GGA-PBE gives hexagonal CdS a lowest zone-center optical phonon frequency (negative if imaginary) of 42.63 1/cm.

GGA-PBEsol gives rhombohedral HgZnSe2 (space group R3m) a lowest zone-center optical phonon frequency (negative if imaginary) of 29.23 1/cm.

GGA-PBE predicts that tetragonal NaBiHf2O6 (space group P4mm) has a lowest zone-center optical phonon frequency (negative if imaginary) of -59.13 1/cm, an average high-frequency dielectric constant of 4.785, an orientationally averaged refractive index in the long-wavelength limit of 2.188 and an optical birefringence (extraordinary minus ordinary) of -0.034.

PET-MAD-S 1.6+D3(BJ) (machine-learned potential) predicts that rhombohedral PbSnP2 (space group R3m) (+1.5% (0001) biaxial strain) has a lowest zone-center optical phonon frequency (negative if imaginary) of 39.17 1/cm.

GGA-PBE gives PtCu3 (space group Pm-3m) a lowest zone-center optical phonon frequency (negative if imaginary) of 134.9 1/cm.

PET-OMat-S (machine-learned potential) gives L12 Ni3Ge (constrained to the Ni3Mn lattice) a lowest zone-center optical phonon frequency (negative if imaginary) of 168.8 1/cm.

GFN1-xTB (tight binding) gives B20 CoSi (under biaxial strain of -3% in the (001) plane, other dimensions fixed) a lowest zone-center optical phonon frequency (negative if imaginary) of 178.7 1/cm.

PBE+D3(BJ) gives tetragonal BiOCl ([110] axis strained uniaxially by +4.5%) a lowest zone-center optical phonon frequency (negative if imaginary) of 52.30 1/cm.

rev-vdW-DF2 predicts that wurtzite CdSe ([0001] axis strained uniaxially by +1%) has a lowest zone-center optical phonon frequency (negative if imaginary) of 38.70 1/cm.

GGA-PBE predicts that ScAlN2 (space group P4/mmm) (+1% biaxial strain in the (001) plane) has a lowest zone-center optical phonon frequency (negative if imaginary) of 91.37 1/cm.

GGA-PBE predicts that t-ZrO2 (-4.5% (100) biaxial strain) has a lowest zone-center optical phonon frequency (negative if imaginary) of -47.07 1/cm, an average high-frequency dielectric constant of 5.615 and an orientationally averaged refractive index in the long-wavelength limit of 2.370. Experimentally, ZrO2 (tetragonal, P42/nmc) has a refractive index of 2.05 (film, visible region, approximate). Experimentally, unstrained ZrO2 (tetragonal, P42/nmc) has an electronic permittivity of 4.9 (average over directions).

GGA-PBEsol gives trigonal MgZnSSe (space group P3m1) (under biaxial strain of +2.4% in the (0001) plane, other dimensions fixed) a lowest zone-center optical phonon frequency (negative if imaginary) of 70.56 1/cm, an average high-frequency dielectric constant of 5.568 and an orientationally averaged refractive index in the long-wavelength limit of 2.360.